Calculated properties

GaMn₂Zn₂BiTe₄ (Imm2, no. 44) / r2SCAN+rVV10 / spin-spiral energy gain over the lowest collinear state 6.8 meV per magnetic atom / twist rate of the spin spiral 278 ° per nm / real-space periodicity of the spiral magnetic order 13 angstrom / spin-spiral turn angle between the closest neighbors that turn, measured from collinear alignment 58 deg